r2SCAN+rVV10 gives tetragonal Rb<sub>2</sub>SnBrCl<sub>5</sub> [I4mm, no. 107] an electrons per atom (filled shells, Rb 4p) of 6.0, a band centre from the valence band top (filled shells, Rb 4p) of -8.79 eV, an electrons per atom (filled shells, Sn 5s) of 1.1, a band centre from the valence band top (filled shells, Sn 5s) of -7.75 eV, an electrons per atom (filled shells, Sn 5p) of 1.8 and an electrons per atom (filled shells, Br 4p) of 5.4.